| crystal | space group | case | functional | remark | result |
|---|---|---|---|---|---|
| InGaZnO₄ in non-crystalline form | - | reaction In-O + NH3 → In-NH2 + H-O of one molecule with one In-O bond, at one 2.27 Å bond picked for a low product, with the attacked In bonded to 5 O, and the leaving O to 1 Ga, 2 Zn and 1 In at angles of 90°, 95° and 118° to the bond | PBE0-D3(BJ) on r2SCAN+rVV10 geometries | a learned potential made the glass | calculated gap of the cell at Γ (before the molecule comes) 3.34 eV; calculated gap of the cell at Γ (with the molecule beside it, before it reacts) 3.38 eV |
| amorphous indium gallium oxide with an atomic In:Ga ratio of 1:5 | - | H atom (of a hydroxyl; nearest O at 0.973 and 1.90 Å; its O has Ga at 2.02 Å (which has 5 O), Ga at 2.03 Å (5 O)) at interstitial H (charge -1; as a hydroxyl; nearest metals Ga at 2.3 Å, Ga at 2.5 Å, Ga at 2.6 Å, Ga at 2.7 Å and Ga at 2.9 Å) | HSE06 on r2SCAN geometries | such values missed their lab check, which had only other elements; a learned potential made the glass; metals trap two of the electrons, and in HSE06 such forms are almost never as stable as charge +1; includes a lasting rearrangement of the glass | quadrupole coupling C_Q of ²H 0.270 MHz; field-gradient asymmetry η 0.05 |
| (101)-oriented α-cristobalite SiO₂ with surface concentrations of 2.4 × 10¹⁴ OSi(CH3)3/cm² and 2.4 × 10¹⁴ OH/cm² | - | C atom (in a molecule with no bond to the surface; bonded to 2 H, O and C; one of 3 alike) of intact adsorbed (3-aminopropyl)triethoxysilane, coverage 0.61 per nm² | PBEsol ΔSCF on r2SCAN+rVV10 geometries | its lab check passed, but had no case like this; one of several forms of this termination | core-level C 1s binding energy (from the vacuum level of the adsorbate-free surface, calibrated to one measured line) 291.50 eV |
| gaseous BCl2(NHtBu) | - | name: (tert-butylamino)dichloroborane | binary-encounter-Bethe (BEB) theory on G0W0 levels//ωB97X-D3(BJ) | this method missed its lab check | peak total electron-impact ionization cross section 22.2 Å² |
| MoO2Br2 adsorbed on Si-terminated Mo3Si(110) precovered with 16.3 O per nm² | - | 1.35 nm² cell | RPBE//rev-vdW-DF2 | the same calculation in rev-vdW-DF2 missed its lab check on clean surfaces; the surface itself rearranges; the layer rearranges into a lower form than its reference; it may split as it lands; the layer has a lower arrangement that the search missed; the search may have missed a lower arrangement of the layer; may include a further rebuilding of the surface | adsorption energy (negative if bound) -1.76 eV |
| OH-terminated m-HfO₂(001) (7.6 bridging OH nm⁻²) | - | O atom (bonded to Mo, and to Hf of the surface) of intact adsorbed MoO2Cl2, coverage 0.95 per nm² | PBEsol ΔSCF on r2SCAN+rVV10 geometries | not checked against measurements | core-level O 1s binding-energy shift (relative to O bonded to Mo in gaseous MoO2Cl2) -2.29 eV |
| initially clean Ir(111) after adsorption of 15.7 H atoms per nm² | - | 0.76 nm² cell | r2SCAN+rVV10 | this method missed its lab check on level shifts | work function 5.57 eV; change in work function from the unmodified surface -0.08 eV |
| H atom adsorbed on Ru(101̄5) at a CO precoverage of 8.9 nm⁻² | - | 1.35 nm² cell | rev-vdW-DF2 | this method missed its lab check on clean surfaces; the search may have missed a lower arrangement of the layer | formation energy (against H2(g)) -0.38 eV; change in adsorption energy from the clean surface (positive if weaker) 0.26 eV |
| the reaction Si2Cl6* → SiCl2SiCl3* + Cl* on Co/Si-terminated CoSi(100) precovered with 13.7 Si per nm² | - | 1.17 nm² cell | r2SCAN+rVV10//rev-vdW-DF2 | the same calculation in rev-vdW-DF2 missed its lab check on clean surfaces' barriers; the slab's lower magnetic state isn't used | activation barrier from the adsorbed reactant 0.48 eV; energy of the transition state relative to the gas-phase reactant -0.15 eV |
| In_As in the vicinity of the HfO₂/InAs(001) (In-terminated) interface | - | 5.0 Å into the InAs from interface 2, the lower cation-terminated (001) face of InAs against HfO2, at a site bonded to 4 In | DFT-HSE06 | one site in one model; one charge is only metastable; includes a wider rearrangement of the stack; this method missed its lab check; includes rebonding | vertical level above valence band of InAs (charge +3 to +2) 0.38 eV; relaxation energy after the vertical transition (charge +3 to +2) 0.56 eV; vertical level above valence band of InAs (charge +2 to +3) -0.59 eV; relaxation energy after the vertical transition (charge +2 to +3) 0.41 eV; mass-weighted displacement ΔQ between the charge states (+3/+2) 23.3 amu^½ Å |
| hafnium nitride (HfN) | No. 225 | vanadium diffusion via vacancies, on Hf's site, paired with a vacancy of Hf | DFT-r2SCAN | - | Bader charge of V (at the transition state) 1.18 e; magnetic moment of V (at the transition state) 1.24 μB; relaxation volume (at the transition state) 1.4 Å³; shortest V-N distance (at the transition state) 2.06 Å; shortest V-Hf distance (at the transition state) 2.61 Å |
| Ar at the Σ5 (310)/[001] symmetric tilt GB in body-centred cubic Mo | - | substituting on the most compressed Mo site, one solute atom per 0.78 nm² | DFT-r2SCAN | this method missed its lab check | segregation energy from a substitutional site in bulk Mo (negative if bound) -0.30 eV |